DFT results

| crystal | symmetry | theory | remark | alloy formation enthalpy from the R3m parent compounds SnBiSbS<sub>4</sub> and GeBiSbS<sub>4</sub> [meV/atom] |
|---|---|---|---|---|
| SnGeBi<sub>2</sub>Sb<sub>2</sub>S<sub>8</sub> | R3m | LDA | doubtful: it includes the strain energy of another functional's geometry | 1.374 |